First-principles data

When isolated bismuth adatom on an unsupported 2H-MoS2 monolayer is calculated with r²SCAN+rVV10 (remark: not checked against measurements), the formation energy when neutral (from solid Bi) is 2.22 eV.
When F on O's site in free-standing monolayer SnO is calculated with HSE (remark: a lower bound, as the guest's own compounds aren't counted; not checked against measurements), the formation energy when neutral (Sn-rich, with F from F2 gas) is -2.07 eV and the formation energy when neutral (O-rich, with F from F2 gas) is 0.29 eV.